DFT results

Compound; Space group; Case; Theory; Remark; Result; expt.
TaNbCuAl3; R3m; +2% uniaxial strain along [1-100]; WC; -; calculated Eg 0.00 eV; -
Mg2Zn2STe3; Pmm2, orthorhombic; -; PBEsol0+SOC; -; calculated Eg 2.53 eV; -
Ti2NiAu; P4mm, tetragonal; -; PBEsol; -; "average DOS within approximately ±0.2 eV of the Fermi level 0.763 states/eV per atom; average vF 2.884 10⁵ m/s; G_Hill 65.80 GPa; aggregate Young's modulus Y (VRH) 173.8 GPa; second-order elastic constant C11 209.7 GPa; second-order elastic constant C12 135.2 GPa"; -
AlCo6P4; P-6m2, hexagonal; -; PET-OMat-S (machine-learned potential); without LO-TO splitting; highest Γ-point phonon frequency 470 cm⁻¹; -
HfAuNiCu; Pmmm; -; LDA; -; heat of formation -0.20 eV/atom; -
SrLaAl2Si2; P-3m1, trigonal; -; TM; -; average DOS within approximately ±0.2 eV of the Fermi level 0.395 states/eV per atom; -
cubic BAs; F-43m; at 6 GPa; DSH; -; calculated Eg 1.88 eV; BAs (cubic, F-43m) at ambient pressure: band gap = 1.81 eV
Sr3AlO; Pm-3m, cubic; -; r2SCAN; -; "average DOS within approximately ±0.2 eV of the Fermi level 0.892 states/eV per atom; G_Hill 19.89 GPa; aggregate Young's modulus Y (VRH) 51.75 GPa; second-order elastic constant C11 54.37 GPa; second-order elastic constant C12 37.84 GPa; second-order elastic constant C44 35.30 GPa"; -